Simulation summary

At the r2SCAN level, NbZn2Al [P4/mmm] shows a solar-weighted absorptance of a planar surface of 52 %, a −Re(ε)/Im(ε) at a wavelength of 350 nm of 0.00, a R at 350 nm of 42 %, a light transmittance τv of a layer of thickness 10 nm under daylight illumination of 26 %, an absolute reflectance anisotropy between polarizations at 350 nm of 2 points and a second-highest principal plasma energy divided by the highest of 1.
At the r²SCAN+rVV10 level, intermetallic Mg4Rh2ZnSn [P4/mmm] shows a solar-weighted absorptance of a planar surface of 35 % and a −Re(ε)/Im(ε) at a wavelength of 800 nm of 0.57.
According to r2SCAN, the barium palladium germanide BaPd2Ge2 [I4/mmm] has a solar-weighted absorptance of a planar surface of 42 %, a −Re(ε)/Im(ε) at a wavelength of 633 nm of 0.55, a R at 633 nm of 63 %, a light transmittance τv of a layer of thickness 10 nm under daylight illumination of 39 %, an absolute reflectance anisotropy between polarizations at 633 nm of 11 points and an imaginary part of the interband dielectric function averaged over 800–2500 nm of 13.7.
At the r2SCAN level, the lithium aluminum nitride Li8AlN [P3m1] shows a solar-weighted absorptance of a planar surface of 16 %, a −Re(ε)/Im(ε) at a wavelength of 800 nm of 5.88, a R at 800 nm of 92 %, a light transmittance τv of a layer of thickness 10 nm under daylight illumination of 76 %, an absolute reflectance anisotropy between polarizations at 800 nm of 3 points and a second-highest principal plasma energy divided by the highest of 1.
According to r2SCAN, intermetallic Li2MgPd [Fm-3m] has a solar-weighted absorptance of a planar surface of 19 %, a −Re(ε)/Im(ε) at a wavelength of 633 nm of 2.90, a R at 633 nm of 86 %, a light transmittance τv of a layer of thickness 10 nm under daylight illumination of 49 %, an absolute reflectance anisotropy between polarizations at 633 nm of 0 points and a second-highest principal plasma energy divided by the highest of 1.
At the r²SCAN+rVV10 level, the barium tantalum telluride BaTaTe3 [P63/mmc] shows a solar-weighted absorptance of a planar surface of 63 %, a −Re(ε)/Im(ε) at a wavelength of 633 nm of 0.00, a R at 633 nm of 34 %, a light transmittance τv of a layer of thickness 10 nm under daylight illumination of 48 % and an absolute reflectance anisotropy between polarizations at 633 nm of 16 points.
According to r2SCAN, intermetallic SrMg3Tl [P4/nmm] has a solar-weighted absorptance of a planar surface of 32 %, a −Re(ε)/Im(ε) at a wavelength of 300 nm of 2.34, a R at 300 nm of 76 % and a light transmittance τv of a layer of thickness 10 nm under daylight illumination of 19 %.
According to r2SCAN, MgNiB [Pnma] has a solar-weighted absorptance of a planar surface of 42 %, a −Re(ε)/Im(ε) at a wavelength of 250 nm of 0.43, a R at 250 nm of 49 %, a light transmittance τv of a layer of thickness 10 nm under daylight illumination of 25 %, an absolute reflectance anisotropy between polarizations at 250 nm of 4 points and a second-highest principal plasma energy divided by the highest of 0.74.
According to r2SCAN, intermetallic Au3Cd [P63/mmc] has a solar-weighted absorptance of a planar surface of 17 %, a −Re(ε)/Im(ε) at a wavelength of 633 nm of 3.66, a R at 633 nm of 89 %, a light transmittance τv of a layer of thickness 10 nm under daylight illumination of 47 %, an absolute reflectance anisotropy between polarizations at 633 nm of 3 points and a second-highest principal plasma energy divided by the highest of 0.86.
At the r2SCAN level, monoclinic MoO2 [P21/c] shows a solar-weighted absorptance of a planar surface of 58 %, a −Re(ε)/Im(ε) at a wavelength of 633 nm of 0.30, a R at 633 nm of 42 %, a light transmittance τv of a layer of thickness 10 nm under daylight illumination of 72 %, an absolute reflectance anisotropy between polarizations at 633 nm of 20 points and a CIELAB a* − b* of 10.
At the r2SCAN level, Bi2Sb [P-3m1] shows a solar-weighted absorptance of a planar surface of 3 %, a −Re(ε)/Im(ε) at a wavelength of 250 nm of 3.49, a R at 250 nm of 76 %, a light transmittance τv of a layer of thickness 10 nm under daylight illumination of 27 % and an absolute reflectance anisotropy between polarizations at 250 nm of 4 points.
According to r2SCAN, intermetallic PtAuGa4 [P4/mmm] has a solar-weighted absorptance of a planar surface of 26 %, a −Re(ε)/Im(ε) at a wavelength of 633 nm of 1.22, a R at 633 nm of 72 % and a light transmittance τv of a layer of thickness 10 nm under daylight illumination of 38 %.
According to r²SCAN+rVV10, RePt6Cu2 [P-3m1] has a solar-weighted absorptance of a planar surface of 25 %, a −Re(ε)/Im(ε) at a wavelength of 633 nm of 0.70, a R at 633 nm of 71 %, a light transmittance τv of a layer of thickness 10 nm under daylight illumination of 18 %, an absolute reflectance anisotropy between polarizations at 633 nm of 8 points and an imaginary part of the interband dielectric function averaged over 800–2500 nm of 64.5.
According to r²SCAN+rVV10, Nb1 P1 Se1 [Immm] has a solar-weighted absorptance of a planar surface of 53 %, a −Re(ε)/Im(ε) at a wavelength of 1064 nm of 0.00, a R at 1064 nm of 47 %, a light transmittance τv of a layer of thickness 10 nm under daylight illumination of 25 %, an absolute reflectance anisotropy between polarizations at 1064 nm of 21 points and a second-highest principal plasma energy divided by the highest of 0.94.
According to r2SCAN, the niobium carbide Nb8C7 [P4332] has a solar-weighted absorptance of a planar surface of 37 %, a −Re(ε)/Im(ε) at a wavelength of 633 nm of 0.29, a R at 633 nm of 61 %, a light transmittance τv of a layer of thickness 10 nm under daylight illumination of 24 %, an absolute reflectance anisotropy between polarizations at 633 nm of 0 points and a second-highest principal plasma energy divided by the highest of 1.
At the r2SCAN level, the yttrium rhenium aluminum carbide YRe2AlC [Cmcm] shows a solar-weighted absorptance of a planar surface of 44 %, a −Re(ε)/Im(ε) at a wavelength of 532 nm of 0.00, a R at 532 nm of 47 %, a light transmittance τv of a layer of thickness 10 nm under daylight illumination of 29 %, an absolute reflectance anisotropy between polarizations at 532 nm of 6 points and a second-highest principal plasma energy divided by the highest of 0.75.
At the r2SCAN level, IrO2 [Pbcn] shows a solar-weighted absorptance of a planar surface of 64 % and a light transmittance τv of a layer of thickness 200 nm under daylight illumination of 0.0 %.
According to r2SCAN, the tin phosphide SnP3 [R-3m] has a solar-weighted absorptance of a planar surface of 55 %, a −Re(ε)/Im(ε) at a wavelength of 633 nm of 0.00, a R at 633 nm of 39 %, a light transmittance τv of a layer of thickness 10 nm under daylight illumination of 32 %, an absolute reflectance anisotropy between polarizations at 633 nm of 5 points and a second-highest principal plasma energy divided by the highest of 0.71.
According to r2SCAN, intermetallic PdInPb [F-43m] has a solar-weighted absorptance of a planar surface of 26 %, a −Re(ε)/Im(ε) at a wavelength of 800 nm of 0.10, a R at 800 nm of 61 % and a light transmittance τv of a layer of thickness 10 nm under daylight illumination of 19 %.
At the r2SCAN level, intermetallic Ba3CaPt [R3m] shows a solar-weighted absorptance of a planar surface of 51 %, a −Re(ε)/Im(ε) at a wavelength of 633 nm of 0.35, a R at 633 nm of 49 %, a light transmittance τv of a layer of thickness 10 nm under daylight illumination of 53 %, an absolute reflectance anisotropy between polarizations at 633 nm of 2 points and a second-highest principal plasma energy divided by the highest of 1.
At the r²SCAN+rVV10 level, the barium zinc antimonide BaZnSb2 [I4/mmm] shows a solar-weighted absorptance of a planar surface of 54 % and a −Re(ε)/Im(ε) at a wavelength of 300 nm of 0.13.
At the r2SCAN level, Ba2Pt9B6 [P6/mmm] shows a solar-weighted absorptance of a planar surface of 49 %, a −Re(ε)/Im(ε) at a wavelength of 800 nm of 0.54, a R at 800 nm of 57 %, a light transmittance τv of a layer of thickness 10 nm under daylight illumination of 52 %, an absolute reflectance anisotropy between polarizations at 800 nm of 46 points and a second-highest principal plasma energy divided by the highest of 1.
At the r2SCAN level, intermetallic Li2Mg2AuCd5 [R-3m] shows a solar-weighted absorptance of a planar surface of 18 %, a −Re(ε)/Im(ε) at a wavelength of 300 nm of 1.68, a R at 300 nm of 68 %, a light transmittance τv of a layer of thickness 10 nm under daylight illumination of 19 %, an absolute reflectance anisotropy between polarizations at 300 nm of 3 points and a second-highest principal plasma energy divided by the highest of 1.
At the r2SCAN level, intermetallic Li2Hg [P6/mmm] shows a solar-weighted absorptance of a planar surface of 16 %, a −Re(ε)/Im(ε) at a wavelength of 555 nm of 3.27, a R at 555 nm of 86 %, a light transmittance τv of a layer of thickness 10 nm under daylight illumination of 41 %, an absolute reflectance anisotropy between polarizations at 555 nm of 4 points and a second-highest principal plasma energy divided by the highest of 0.82.